## V$_3$Nb$_2$B$_6$ (Cmmm)
DFT (r2SCAN) results
4d orbital population per Nb atom (occupied states): 4.2
occupied Nb 4d band centre relative to E$_F$: -3.33 eV
3d orbital population per V atom (occupied states): 3.9
occupied V 3d band centre relative to E$_F$: -2.67 eV
2p orbital population per B atom (occupied states): 2.6
occupied B 2p band centre relative to E$_F$: -5.03 eV

## Al$_2$Ir$_2$CoMnV$_2$ (P$\bar{4}$m2)
DFT (r2SCAN) results
5d orbital population per Ir atom (occupied states): 8.0
occupied Ir 5d band centre relative to E$_F$: -4.00 eV
3p orbital population per Al atom (occupied states): 2.6
occupied Al 3p band centre relative to E$_F$: -4.19 eV

## HfCeNa$_2$Se$_4$ (P2/m)
r2SCAN+rVV10 results
5d orbital population per Ce atom (occupied states): 1.9
4f orbital population per Ce atom (occupied states): 1.2
occupied Ce 4f band centre relative to E$_F$: -0.82 eV
5d orbital population per Hf atom (occupied states): 2.7
4p orbital population per Se atom (occupied states): 4.8
occupied Se 4p band centre relative to E$_F$: -4.08 eV

## Co$_2$WNbTa$_2$ (Fmm2)
DFT (r2SCAN) results
5d orbital population per Ta atom (occupied states): 4.0
occupied Ta 5d band centre relative to E$_F$: -2.40 eV
4d orbital population per Nb atom (occupied states): 4.3
occupied Nb 4d band centre relative to E$_F$: -2.40 eV
5d orbital population per W atom (occupied states): 5.0
occupied W 5d band centre relative to E$_F$: -2.41 eV

## YSb$_3$O$_9$ (Cmcm)
DFT (r2SCAN) results
2p orbital population per O atom (occupied states): 5.0
band center ε_2p − E$_{VBM}$ of occupied O states: -2.52 eV

## Zr3Rh4Ge4 (Immm)
DFT (r2SCAN) results
4d orbital population per Zr atom (occupied states): 3.0
occupied Zr 4d band centre relative to E$_F$: -2.51 eV
4d orbital population per Rh atom (occupied states): 8.3
occupied Rh 4d band centre relative to E$_F$: -2.95 eV
4s orbital population per Ge atom (occupied states): 1.3
occupied Ge 4s band centre relative to E$_F$: -9.56 eV

## ZnBaSb$_2$ (I4/mmm)
r2SCAN+rVV10 results
5p orbital population per Ba atom (occupied states): 6.0
occupied Ba 5p band centre relative to E$_F$: -13.69 eV
3d orbital population per Zn atom (occupied states): 10
occupied Zn 3d band centre relative to E$_F$: -7.74 eV
5s orbital population per Sb atom (occupied states): 1.8
occupied Sb 5s band centre relative to E$_F$: -9.09 eV

## Li5MnCl8 (Cmmm)
r2SCAN+U results
3d orbital population per Mn atom (occupied states): 5.1
band center ε_3d − E$_{VBM}$ of occupied Mn states: -3.72 eV
3p orbital population per Cl atom (occupied states): 5.6
band center ε_3p − E$_{VBM}$ of occupied Cl states: -1.93 eV

## Ni$_3$MnSr$_2$Ge$_4$ (P$\bar{4}$m2)
DFT (r2SCAN) results
3d orbital population per Mn atom (occupied states): 5.6
occupied Mn 3d band centre relative to E$_F$: -2.99 eV
3d orbital population per Ni atom (occupied states): 8.9
occupied Ni 3d band centre relative to E$_F$: -1.83 eV
4s orbital population per Ge atom (occupied states): 1.6
occupied Ge 4s band centre relative to E$_F$: -8.65 eV

## ZrUBaO$_6$ (P$\bar{3}$1c)
DFT (r2SCAN) results
4d orbital population per Zr atom (occupied states): 1.7
band center ε_4d − E$_{VBM}$ of occupied Zr states: -2.65 eV
2p orbital population per O atom (occupied states): 4.8
band center ε_2p − E$_{VBM}$ of occupied O states: -1.83 eV

## IrPt2Zn4 (Cmmm)
DFT (r2SCAN) results
5d orbital population per Ir atom (occupied states): 8.6
occupied Ir 5d band centre relative to E$_F$: -2.15 eV
5d orbital population per Pt atom (occupied states): 9.3
occupied Pt 5d band centre relative to E$_F$: -3.67 eV
3d orbital population per Zn atom (occupied states): 10
occupied Zn 3d band centre relative to E$_F$: -7.26 eV

## VCr$_2$Se$_4$ (C2/m)
DFT (r2SCAN) results
3d orbital population per Cr atom (occupied states): 4.8
band center ε_3d − E$_{VBM}$ of occupied Cr states: -2.64 eV
3d orbital population per V atom (occupied states): 3.8
band center ε_3d − E$_{VBM}$ of occupied V states: -1.42 eV
4p orbital population per Se atom (occupied states): 4.6
band center ε_4p − E$_{VBM}$ of occupied Se states: -3.53 eV

## SnZnTeO$_6$ (P321)
DFT (r2SCAN) results
3d orbital population per Zn atom (occupied states): 10
band center ε_3d − E$_{VBM}$ of occupied Zn states: -3.72 eV
5s orbital population per Sn atom (occupied states): 0.6
band center ε_5s − E$_{VBM}$ of occupied Sn states: -6.56 eV
5p orbital population per Sn atom (occupied states): 0.9
band center ε_5p − E$_{VBM}$ of occupied Sn states: -4.00 eV

## Ga$_4$EuBaO$_8$ (Imm2)
DFT (r2SCAN) results
5p orbital population per Ba atom (occupied states): 5.9
occupied Ba 5p band centre relative to E$_F$: -14.64 eV
5d orbital population per Eu atom (occupied states): 0.8
occupied Eu 5d band centre relative to E$_F$: -6.22 eV
4f orbital population per Eu atom (occupied states): 6.6
occupied Eu 4f band centre relative to E$_F$: -0.15 eV

## C$_2$H$_9$Cl$_2$N$_5$ (P2$_1$/c)
r2SCAN+rVV10 results
2p orbital population per C atom (occupied states): 1.7
band center ε_2p − E$_{VBM}$ of occupied C states: -6.62 eV
1s orbital population per H atom (occupied states): 0.5
band center ε_1s − E$_{VBM}$ of occupied H states: -7.46 eV
2p orbital population per N atom (occupied states): 3.9
band center ε_2p − E$_{VBM}$ of occupied N states: -5.36 eV

## In$_2$Te$_3$O$_9$ (Pnma)
DFT (r2SCAN) results
5p orbital population per Te atom (occupied states): 1.9
band center ε_5p − E$_{VBM}$ of occupied Te states: -4.36 eV
2p orbital population per O atom (occupied states): 5.0
band center ε_2p − E$_{VBM}$ of occupied O states: -2.90 eV

## Ba$_2$IClF$_2$ (P4mm)
r2SCAN+rVV10 results
5p orbital population per Ba atom (occupied states): 6.0
band center ε_5p − E$_{VBM}$ of occupied Ba states: -10.75 eV
5p orbital population per I atom (occupied states): 5.7
band center ε_5p − E$_{VBM}$ of occupied I states: -0.65 eV
3p orbital population per Cl atom (occupied states): 5.8
band center ε_3p − E$_{VBM}$ of occupied Cl states: -1.29 eV

## AgLaSrTeS$_2$ (Cmcm)
r2SCAN+rVV10 results
4d orbital population per Ag atom (occupied states): 9.8
band center ε_4d − E$_{VBM}$ of occupied Ag states: -4.31 eV
5d orbital population per La atom (occupied states): 1.9
4f orbital population per La atom (occupied states): 0.2
band center ε_4f − E$_{VBM}$ of occupied La states: -1.62 eV
5s orbital population per Te atom (occupied states): 1.8

## Ni$_4$Bi$_3$LaO$_{12}$ (P1)
r2SCAN+U results
6p orbital population per Bi atom (occupied states): 1.2
band center ε_6p − E$_{VBM}$ of occupied Bi states: -4.45 eV
3d orbital population per Ni atom (occupied states): 8.2
band center ε_3d − E$_{VBM}$ of occupied Ni states: -2.89 eV
2p orbital population per O atom (occupied states): 5.0
band center ε_2p − E$_{VBM}$ of occupied O states: -2.97 eV

## Pt$_3$NiGe (Pnma)
DFT (r2SCAN) results
3d orbital population per Ni atom (occupied states): 8.8
occupied Ni 3d band centre relative to E$_F$: -2.03 eV
5d orbital population per Pt atom (occupied states): 9.0
occupied Pt 5d band centre relative to E$_F$: -3.73 eV
4s orbital population per Ge atom (occupied states): 1.5
occupied Ge 4s band centre relative to E$_F$: -9.90 eV

## YCo4Ga (P6/mmm)
DFT (r2SCAN) results
4p orbital population per Ga atom (occupied states): 2.7
occupied Ga 4p band centre relative to E$_F$: -3.31 eV

## GaAuLa$_2$ (P2$_1$/m)
DFT (r2SCAN) results
5d orbital population per La atom (occupied states): 2.0
occupied La 5d band centre relative to E$_F$: -1.91 eV
4f orbital population per La atom (occupied states): 0.1
occupied La 4f band centre relative to E$_F$: -1.44 eV
5d orbital population per Au atom (occupied states): 9.5
occupied Au 5d band centre relative to E$_F$: -4.99 eV

## Mg4P6N12S (I-43m)
DFT (r2SCAN) results
3p orbital population per P atom (occupied states): 1.4
band center ε_3p − E$_{VBM}$ of occupied P states: -6.48 eV
2p orbital population per N atom (occupied states): 4.5
band center ε_2p − E$_{VBM}$ of occupied N states: -3.10 eV
3p orbital population per S atom (occupied states): 5.5
band center ε_3p − E$_{VBM}$ of occupied S states: -1.16 eV

## C$_{11}$H$_{14}$N$_2$O$_2$ (C2/c)
r2SCAN+rVV10 results
2p orbital population per C atom (occupied states): 2.7
band center ε_2p − E$_{VBM}$ of occupied C states: -4.74 eV
1s orbital population per H atom (occupied states): 0.7
band center ε_1s − E$_{VBM}$ of occupied H states: -4.83 eV
2p orbital population per O atom (occupied states): 4.6
band center ε_2p − E$_{VBM}$ of occupied O states: -3.37 eV

## C12H11NO2S (P-1)
r2SCAN+rVV10 results
2p orbital population per C atom (occupied states): 2.7
band center ε_2p − E$_{VBM}$ of occupied C states: -5.54 eV
1s orbital population per H atom (occupied states): 0.6
band center ε_1s − E$_{VBM}$ of occupied H states: -5.93 eV
2p orbital population per O atom (occupied states): 4.1
band center ε_2p − E$_{VBM}$ of occupied O states: -5.27 eV

## Ag$_2$La (P6/mmm)
DFT (r2SCAN) results
5d orbital population per La atom (occupied states): 2.3
occupied La 5d band centre relative to E$_F$: -2.00 eV
4f orbital population per La atom (occupied states): 0.1
occupied La 4f band centre relative to E$_F$: -1.82 eV
4d orbital population per Ag atom (occupied states): 9.8
occupied Ag 4d band centre relative to E$_F$: -5.06 eV

## MnYLa$_2$S$_5$ (Cmc2$_1$)
DFT (r2SCAN) results
3p orbital population per S atom (occupied states): 4.7
occupied S 3p band centre relative to E$_F$: -4.63 eV

## Al$_8$Co$_2$Nd (Pbam)
DFT (r2SCAN) results
5d orbital population per Nd atom (occupied states): 2.5
occupied Nd 5d band centre relative to E$_F$: -2.93 eV
3d orbital population per Co atom (occupied states): 8.1
occupied Co 3d band centre relative to E$_F$: -2.18 eV
3p orbital population per Al atom (occupied states): 2.2
occupied Al 3p band centre relative to E$_F$: -4.01 eV

## Al(OH)$_2$I·2H$_2$O (C2/c)
r2SCAN+rVV10 results
3p orbital population per Al atom (occupied states): 0.7
band center ε_3p − E$_{VBM}$ of occupied Al states: -4.91 eV
2p orbital population per O atom (occupied states): 5.1
band center ε_2p − E$_{VBM}$ of occupied O states: -4.37 eV
1s orbital population per H atom (occupied states): 0.4
band center ε_1s − E$_{VBM}$ of occupied H states: -7.30 eV

## AlLa$_4$SbN (Cmcm)
r2SCAN+rVV10 results
5d orbital population per La atom (occupied states): 1.9
occupied La 5d band centre relative to E$_F$: -2.04 eV
4f orbital population per La atom (occupied states): 0.2
occupied La 4f band centre relative to E$_F$: -1.90 eV
3p orbital population per Al atom (occupied states): 2.2
occupied Al 3p band centre relative to E$_F$: -1.08 eV

## Ga$_2$Pd$_8$B (C2/m)
DFT (r2SCAN) results
4d orbital population per Pd atom (occupied states): 9.3
occupied Pd 4d band centre relative to E$_F$: -2.89 eV
4s orbital population per Ga atom (occupied states): 1.2
occupied Ga 4s band centre relative to E$_F$: -7.01 eV
4p orbital population per Ga atom (occupied states): 2.0
occupied Ga 4p band centre relative to E$_F$: -3.80 eV

## AlCo$_5$O$_8$ (R$\bar{3}$m)
r2SCAN+U results
3d orbital population per Co atom (occupied states): 7.2
band center ε_3d − E$_{VBM}$ of occupied Co states: -2.21 eV
3p orbital population per Al atom (occupied states): 0.6
band center ε_3p − E$_{VBM}$ of occupied Al states: -4.92 eV
2p orbital population per O atom (occupied states): 5.1
band center ε_2p − E$_{VBM}$ of occupied O states: -3.67 eV